Calculated properties

SiO2(101) (α-cristobalite, 4.9 single silanols/nm²), gain peak (mostly the O-H stretch of hydrogen-bonded OH bonded to Si) in the infrared difference spectrum (after less before, reacting groups only, field normal to the surface, 20 cm-1 line width) of the step O-H* + RuCp2 → O-Ru(C5H5)* + CpH, cell area 1.6 nm² by r2SCAN+rVV10 (remark: not checked against measurements; the product may have lower forms) -> infrared intensity gained (per cell, as that of one line of the same height) 17 km/mol
Si(110), with one H on each top Si atom, gain peak (mostly the symmetric C-H stretch of CH3 bonded to Si) in the infrared difference spectrum (after less before, reacting groups only, field normal to the surface, 20 cm-1 line width) of the step Si-H* + SiMe3(NMe2) → Si-SiMe3* + HNMe2, 1.3 nm² cell by r2SCAN+rVV10 (remark: not checked against measurements; this method's intensities are noisy on Si and Ge, and weak ones by twofold or more; the product may have lower forms) -> infrared intensity gained (per cell, as that of one line of the same height) 11 km/mol